Computed values

a learned potential, on slabs that it relaxed and DFT didn't gives K₃BaMgSi (P4/nmm) a mean surface energy of the equilibrium shape, from slabs that a learned potential relaxed and DFT didn't of 0.24 J/m², a share of the equilibrium shape on its main form of face, from slabs that a learned potential relaxed and DFT didn't of 51 %, a flatness of the equilibrium shape, from slabs that a learned potential relaxed and DFT didn't of 2.23, an elongation of the equilibrium shape, from slabs that a learned potential relaxed and DFT didn't of 1 and a sphericity of the equilibrium shape, from slabs that a learned potential relaxed and DFT didn't of 0.82.
a learned potential, on slabs that it relaxed and DFT didn't gives LiZnGa (P-6m2) a mean surface energy of the equilibrium shape, from slabs that a learned potential relaxed and DFT didn't of 0.91 J/m², a share of the equilibrium shape on its main form of face, from slabs that a learned potential relaxed and DFT didn't of 40 %, a flatness of the equilibrium shape, from slabs that a learned potential relaxed and DFT didn't of 1.29, an elongation of the equilibrium shape, from slabs that a learned potential relaxed and DFT didn't of 1 and a sphericity of the equilibrium shape, from slabs that a learned potential relaxed and DFT didn't of 0.95.